Q: What does r2SCAN on HSE06 geometries give for H in an interstitial position next to N on the B site in hexagonal BN (at the measured lattice, charge -2, spin 1/2, about C1 symmetry, nucleus: B with 4 N at 1.53 to 1.56 Å, 1.56 Å from the atom with the most spin) (remark: in a test radical the isotropic part was over 25% off the all-electron value)?
A: The a_iso(¹¹B) is -14.8 MHz and the axial part b of the boron-11 hyperfine tensor (where A∥ = a + 2b) is 1.83 MHz.